Computed values

Task: estimate the transition-state theory with Eckart tunneling on ωB97M-V//ωB97X-D3(BJ) result for the gas-phase protolysis Pt(MeCp)(CH3)2(NH2) + NH3 → Pt(MeCp)(CH3)(NH2)2 + CH4 (remark: this method missed its lab check on rates).
Answer: log10 of the reaction efficiency k/k_coll at 100 °C in the high-pressure limit -29.9, log10 of the reaction efficiency k/k_coll at 200 °C in the high-pressure limit -24.7, log10 of the reaction efficiency k/k_coll at 300 °C in the high-pressure limit -21.2 and log10 of the reaction efficiency k/k_coll at 400 °C in the high-pressure limit -18.7

Q: What does PBEsol on r²SCAN geometries give for W migration by the vacancy mechanism in TiAl3 (space group I4/mmm) (starting from W on Al's site and a vacancy of Al, whose lowest pair has W moved to Ti's site, rich limits set by the pure elements or spontaneous vacancies, ignoring other compounds) (remark: the same calculation in r2SCAN missed its lab check; a lower, disordered structure isn't counted; an upper bound; diffusion in real samples may be far faster)?
A: The Ea for diffusion, equilibrium cv, Ti-rich is 2.82 eV and the Ea for diffusion, equilibrium cv, Al-rich is 3.36 eV.

Q: What does rev-vdW-DF2 give for CH2CC* → CHCC* + H* on Al/Cu-terminated η2-CuAl(001) (axes b < c < a) (remark: not checked against measurements)?
A: The energy of reaction with all species adsorbed separately is 0.56 eV.

Task: estimate the r²SCAN+rVV10 on rescaled rev-vdW-DF2 geometries result for inward diffusion of F at the Co/Si-terminated CoSi2(110) surface (the most weakly bound atom of an adsorbed layer of 9.9 F atoms/nm² (8 per cell), with the others left on the surface, from its most stable site up to 2.15 Å deep to that 2.15 to 4.3 Å deep) (remark: not checked against measurements; the shallow and deep sites lie at nearly one depth; the layer reconstructs the surface, and other reconstructions may be lower).
Answer: ZPE-uncorrected overall barrier 0.61 eV

Q: What does DD-PBE0 on HSE06 geometries give for the Hf–O complex (Hf_Zr–O_i) in monoclinic zirconia (space group #14) (charge -1, spin 1/2, about C1 symmetry, nucleus: Hf with 7 O at 2.05 to 2.26 Å, part of the defect, 3.23 Å from the atom with the most spin) (remark: this charge is never the stable one)?
A: The atomic spin population (Voronoi partitioning) is -0.005 electrons.

Q: What does r²SCAN+rVV10 give for the band of the symmetric Mo-O stretch of O bonded to C and two Mo (mixed with the Mo-C stretch of C bonded to Co, three Mo and O; one mode per cell) at the reacting site after the step CoCp(CO)2 → Co(C5H5)(CO)* + CO* on clean Mo(110) surface (1.1 nm² cell) (remark: the product may have lower forms)?
A: The mean bond length ⟨r⟩ of the stretching bonds is 2.186 Å, the Cartesian force constant of the bonded pair projected onto the bond axis is 6.3 eV/Å² and the relative contribution of the named vibration to the band is 56 %.

Task: estimate the DFT-r2SCAN result for silicon interfacial diffusion at the coincidence-lattice interface of Ru(0001) against Ti-terminated TiN(111) (matched at 16:13 surface cells, rotated by 13.9°, TiN strained by 0.3% and 0.3%) (remark: this method missed its lab check; an idealized interface).
Answer: segregation energy from the energetically most favorable site in bulk ruthenium (negative if exothermic) -0.61 eV

Q: What does DFT-r2SCAN give for Ta at the Σ13 (510)[001] symmetric tilt grain boundary in fcc Cu (substituting for Cu 3.5 Å from the boundary plane, one solute atom per 0.98 nm²) (remark: this method missed its lab check)?
A: The segregation energy relative to a substitutional site in bulk Cu (negative = favorable segregation) is -0.23 eV.

Task: estimate the B3LYP-D4/C-PCM result for TS2 for cleavage of the In–P bond of the InP model cluster In(OH)2(H2O)-PH2 by H2SO4 in water (3 further explicit waters, etchant at 1 mol/L, its parts already together, a path on which the metal first binds the new group; at this point: In-O forms).
Answer: In(central)–P(leaving) bond length 2.570 Å, abs(ν_imag) 42 cm^-1, forming In–O bond distance 3.330 Å and bond angle between the attacking and departing groups 58 degrees

Q: What does PBE0-D3(BJ)//ωB97X-D3(BJ) give for an intermediate of the gas-phase ligand exchange Cu(acac)2 + Al(C2H5)3 → Cu(C2H5)(acac) + Al(C2H5)2(acac) (doublet, with both the old and the new bonds; acac: acetylacetonate) (remark: not checked against measurements)?
A: The enthalpy relative to the separated reactants at 298 K is -86.0 kJ/mol.

Task: estimate the DFT-r2SCAN result for a free-standing [110] nanowire (d = 0.44 nm) of Mo3Al (space group #223) (7 atoms per repeat, as Al2Mo5) (remark: this method missed its lab check on elements' work functions; magnetic here, unlike the bulk, perhaps spuriously; counted from a Fermi level inside its gap).
Answer: WF 3.79 eV

Q: What does r²SCAN+rVV10 give for the band of the Si-O stretch of O bonded to Hf and Si (mixed with the Hf-O stretch of O bonded to Hf and Si; one mode per cell) at the reacting site after the step O-HfI3* + H → O-HfI2* + HI (earlier: HfI4 binds at O-H and loses I as HI) on α-cristobalite SiO2(101) with 4.9 single silanols per nm² (1.6 nm² cell) (remark: such values missed their lab check in r2SCAN+rVV10; the product may have lower forms)?
A: The wave number (harmonic) is 1028 cm^-1 and the harmonic frequency of the deuterated isotopologue (D replacing H) is 1031 cm^-1.

Q: What does rev-vdW-DF2 give for a 3-layer stack of BN in Ab Bc Ca stacking (sites lettered from the bottom, anions in capitals) (remark: not checked against measurements; this method probably binds layers somewhat too strongly)?
A: The interlayer binding energy per interface is 20.81 meV Å⁻².

Task: estimate the DFT-r2SCAN result for an Au substitutional on Ga in ordered Ga0.875Al0.125As (space group #216) (an ordered alloy, on the 4a site with 4 As neighbours at a mean 2.46 Å) (remark: the spin is unsure; this charge state isn't settled).
Answer: on-site magnetic moment of Au in the 0 charge state, integrated over the PAW sphere 0.26 Bohr magnetons

Q: What does r²SCAN+rVV10 give for ZrCl4/F-covered AlN(0001), 3 F per 4 top Al (coverage 1.00 per nm², intact) (remark: not checked against measurements; the slab has an unscreened polarization field; a bond of the surface opens)?
A: The E_ads (negative for stable adsorption) is -3.45 eV.

Task: estimate the ωB97M(2) with measured sublimation enthalpies and rev-vdW-DF2's formation energy of the solid result for the reaction 5 Ni(CH2CHCH2)Cp(g) + 13 Al(C2H5)3(g) → Ni5Al3(s) + 5 Al(C2H5)2Cp(g) + 5 Al(CH2CHCH2)(C2H5)2(g) + 19 C2H4(g) + 19/2 H2(g) (remark: the same calculation in ωB97M-V missed its lab check).
Answer: enthalpy of reaction at 298 K 13.65 eV